CaGeO3 wollastonite in P-1 | r2SCAN | ν of the strongest IR band 771 cm-1 | band strength A of the most intense IR absorption 431 km/mol | infrared intensity sum 2897 km/mol | highest infrared-active longitudinal optical mode frequency 957 cm-1
BaTa4O11 in R32 | r2SCAN | minimum tantalum–oxygen bond distance d_min 1.95 Å | minimum barium–oxygen bond distance d_min 2.64 Å
Rb2Ge2S5 in C2/c, calculated at 300 K | r²SCAN+rVV10 | phonon frequency below which 50% of the heat is carried for a grain size of 100 nm 23 cm-1 | phonon frequency below which 90% of the heat is carried for a grain size of 100 nm 75 cm-1
marcasite-type iron diphosphide | r²SCAN + spin-orbit coupling (remark: The undoped crystal's own electrons and holes change the coefficient by 10 μV/K or more up to 10¹⁹ per cm³ at 600 K and up to 10²⁰ at 900 K, and the second set's often at heavier doping and lower temperature too. Those values, of which some even have their sign reversed, hang on the gap, and on giving electrons and holes the same relaxation time. r2SCAN usually makes a gap too narrow. HSE06 gives these bands a gap of 1.54 eV) | thermopower S (undoped, a direction, 600 K) -326 uV/K | thermopower S (undoped, a direction, 900 K) -291 uV/K | Seebeck coefficient along b at zero doping and T = 600 K 113 uV/K | Seebeck coefficient along b at zero doping and T = 900 K 115 uV/K | undoped thermopower at 600 K with ∇T along c -329 uV/K | undoped thermopower at 900 K with ∇T along c -257 uV/K
Y5Ru2 in C2/c | r2SCAN | superconducting critical temperature Tc at μ* = 0.10 1.4 K | superconducting critical temperature Tc at μ* = 0.16 0.40 K
Ni2ZrSnO6 in R3 | r²SCAN+U | lattice vibrational free energy at 50 K 66 meV/atom | lattice vibrational free energy at 100 K 65 meV/atom | lattice vibrational free energy at 200 K 57 meV/atom | lattice vibrational free energy at 298 K 42 meV/atom | lattice vibrational free energy at 600 K -41 meV/atom | lattice vibrational free energy at 1000 K -206 meV/atom
BaGaH5 in P21, conduction electrons | HSE06 + spin-orbit coupling | S (300 K, doping 1e+18 cm⁻³) -514 uV/K | S (300 K, doping 1e+19 cm⁻³) -318 uV/K | S (300 K, doping 1e+20 cm⁻³) -138 uV/K | S (300 K, doping 1e+21 cm⁻³) -25 uV/K
BaAl4O7 in Pmn21, calculated at 600 K | r2SCAN | phonon frequency below which 50% of the heat is carried for a grain size of 100 nm 280 cm-1 | phonon frequency below which 90% of the heat is carried for a grain size of 100 nm 592 cm-1
tantalum trisulfide in C2/m, calculated at 600 K | r²SCAN+rVV10 | median phonon group velocity (heat-carrying modes, κ_max direction) 2.2 km/s | median lifetime of heat-carrying phonons along the direction of highest thermal conductivity 7.1 ps
BeSnSb2 in I-42d, calculated at 600 K | r²SCAN+rVV10 | lattice thermal conductivity (κl) along [100] 9.3 W/m-K | lattice thermal conductivity along the b axis 9.3 W/m-K | LTC along the c-axis 8.2 W/m-K
V4O7F5 in P1, calculated at 300 K | r²SCAN+U | frequency ω at which the normalized cumulative κL reaches 50% 89 cm-1 | frequency ω at which the normalized cumulative κL reaches 90% 220 cm-1
spinel CuTi2S4 | r2SCAN | mean force-constant self-term for Cu 97 N/m | mean force-constant self-term for Ti 115 N/m | mean force-constant self-term for S 149 N/m